First-principles data

At the r2SCAN level, the Heusler SnMnRu$_2$(110) surface shows a r²SCAN ΔE$_{ads}$(N) of -1.17 eV, a r²SCAN ΔE$_{ads}$(O) of -0.50 eV and a nitrogen adsorption energy minus oxygen adsorption energy with the r2SCAN meta-GGA functional of -0.68 eV.

According to r2SCAN, the Ru$_8$B$_3$(0001) surface (P6$_3$/mmc) has a r²SCAN ΔE$_{ads}$(N) of -1.36 eV, a r²SCAN ΔE$_{ads}$(O) of -0.98 eV and a nitrogen adsorption energy minus oxygen adsorption energy with the r2SCAN meta-GGA functional of -0.38 eV.

According to r2SCAN, the RuAc$_5$S$_4$(001) surface (I4/m) has a r²SCAN ΔE$_{ads}$(N) of -1.22 eV.

At the r2SCAN level, the ZnIr(10$\bar{1}$0) surface (P$\bar{6}$m2) (slab: large) shows a r²SCAN ΔE$_{ads}$(N) of 0.37 eV, a r²SCAN ΔE$_{ads}$(O) of 0.72 eV and a nitrogen adsorption energy minus oxygen adsorption energy with the r2SCAN meta-GGA functional of -0.35 eV.

At the r2SCAN level, the OsMn$_{31}$N$_{32}$(001) surface (Pm$\bar{3}$m) (slab: large) shows a r²SCAN ΔE$_{ads}$(N) of 1.56 eV, a r²SCAN ΔE$_{ads}$(O) of 1.62 eV and a nitrogen adsorption energy minus oxygen adsorption energy with the r2SCAN meta-GGA functional of -0.06 eV.

According to r2SCAN, the Tc$_3$H(0001) surface (P6$_3$/mmc) (slab: large) has a r²SCAN ΔE$_{ads}$(N) of -1.47 eV, a r²SCAN ΔE$_{ads}$(O) of -1.24 eV and a nitrogen adsorption energy minus oxygen adsorption energy with the r2SCAN meta-GGA functional of -0.23 eV.

At the r2SCAN level, the (110) surface of Mg4Ni4RuRh3In4 (P-43m) shows a r²SCAN ΔE$_{ads}$(N) of -1.16 eV, a r²SCAN ΔE$_{ads}$(O) of -0.86 eV and a nitrogen adsorption energy minus oxygen adsorption energy with the r2SCAN meta-GGA functional of -0.30 eV.

According to r2SCAN, the Ru$_4$YGe$_2$(110) surface (P4$_2$/mnm) has a r²SCAN ΔE$_{ads}$(N) of -0.69 eV.

According to r2SCAN, the (102) surface of RuIr (P4/nmm) (slab: large) has a r²SCAN ΔE$_{ads}$(N) of -1.40 eV, a r²SCAN ΔE$_{ads}$(O) of -0.63 eV and a nitrogen adsorption energy minus oxygen adsorption energy with the r2SCAN meta-GGA functional of -0.77 eV.

According to r2SCAN, the (110) surface of Fe3Co (P4/mmm) (slab: large) has a r²SCAN ΔE$_{ads}$(N) of -1.16 eV.

According to r2SCAN, the Co$_3$W$_3$C(111) surface (Fd$\bar{3}$m) (slab: large) has a r²SCAN ΔE$_{ads}$(N) of -2.11 eV, a r²SCAN ΔE$_{ads}$(O) of -1.89 eV and a nitrogen adsorption energy minus oxygen adsorption energy with the r2SCAN meta-GGA functional of -0.22 eV.

At the r2SCAN level, the (001) surface of MnFe3 (P4/mmm) (slab: large) shows a r²SCAN ΔE$_{ads}$(N) of -1.76 eV, a r²SCAN ΔE$_{ads}$(O) of -1.56 eV and a nitrogen adsorption energy minus oxygen adsorption energy with the r2SCAN meta-GGA functional of -0.20 eV.

At the r2SCAN level, the Al$_2$FeMn(112) surface (I4/mmm) (slab: large) shows a r²SCAN ΔE$_{ads}$(N) of -0.30 eV, a r²SCAN ΔE$_{ads}$(O) of -1.37 eV and a nitrogen adsorption energy minus oxygen adsorption energy with the r2SCAN meta-GGA functional of 1.07 eV.

According to r2SCAN, the IrOs(101) surface (P4/mmm) (slab: large) has a r²SCAN ΔE$_{ads}$(N) of -1.11 eV, a r²SCAN ΔE$_{ads}$(O) of -0.17 eV and a nitrogen adsorption energy minus oxygen adsorption energy with the r2SCAN meta-GGA functional of -0.94 eV.

According to r2SCAN, the Hf$_{17}$Ge$_{18}$(001) surface (P2$_1$) (slab: large) has a r²SCAN ΔE$_{ads}$(N) of -1.25 eV.